{"formula": "Bi2InGaO6", "sg": "P-6m2", "case": "at 3 GPa", "xc": "SCAN", "orientationally averaged effective hole mass (harmonic average) [m₀]": 1.296}
{"formula": "Ag5 F13 Ti2", "sg": "C2/m, #12", "case": "+0.5% biaxial strain in the (001) plane", "xc": "DFT (PBE)", "remark": "doubtful", "orientationally averaged effective hole mass (harmonic average) [m₀]": 4.771}
{"formula": "sodium metaantimonate", "sg": "R3c, #161", "xc": "DFT-LDA", "remark": "doubtful", "orientationally averaged effective hole mass (harmonic average) [m₀]": 3.705}
{"formula": "Li2 O6 Ti1 W1", "sg": "R3, #146", "xc": "MS2", "orientationally averaged effective hole mass (harmonic average) [m₀]": 1.762}
{"formula": "Ge5 N8 Sn1", "sg": "F-43m, #216", "case": "+1.6% uniaxial strain along [001], other dimensions held", "xc": "DFT (PBE)", "remark": "doubtful", "orientationally averaged effective hole mass (harmonic average) [m₀]": 0.960}
{"formula": "C6 Pb1 Si5", "sg": "P31m, #157", "xc": "r2SCAN meta-GGA", "orientationally averaged effective hole mass (harmonic average) [m₀]": 0.619}
{"formula": "As2 Ba2 O5", "sg": "P21/c, #14", "xc": "MS2", "remark": "doubtful", "orientationally averaged effective hole mass (harmonic average) [m₀]": 3.268}
{"formula": "Hf1 O6 Pb2 Ti1", "sg": "P4mm, #99", "xc": "DFT (PBE)", "orientationally averaged effective hole mass (harmonic average) [m₀]": 0.568, "E − E(P4/mmm) [meV atom⁻¹]": -44.01}
{"formula": "Hf1 O8 Ti3", "sg": "Immm, #71", "case": "+2.25% biaxial strain in the (001) plane, other dimensions held", "xc": "AM05", "orientationally averaged effective hole mass (harmonic average) [m₀]": 2.341, "energy relative to the unstrained structure [meV atom⁻¹]": 20.62, "mean in-plane stress σ∥ (positive = tensile) [GPa]": 12.90}
{"formula": "As1 Br1 Zn2", "sg": "P2, #3", "case": "-1.6% biaxial strain in the (001) plane", "xc": "PBE+D3(BJ)", "remark": "doubtful: the gap is so narrow that the bands may be inverted", "orientationally averaged effective hole mass (harmonic average) [m₀]": 0.319}
{"formula": "S1 Se1 W1", "case": "2D form, +4% uniaxial strain along a shortest lattice vector", "xc": "GLLB-SC", "remark": "doubtful", "orientationally averaged effective hole mass (harmonic average) [m₀]": 1.806}
{"formula": "Cd3 S1 Se2", "sg": "R3, #146", "case": "+1% biaxial strain in the (0001) plane", "xc": "r2SCAN meta-GGA", "orientationally averaged effective hole mass (harmonic average) [m₀]": 0.294, "energy relative to the unstrained structure [meV atom⁻¹]": 1.150, "mean in-plane stress σ∥ (positive = tensile) [GPa]": 0.835}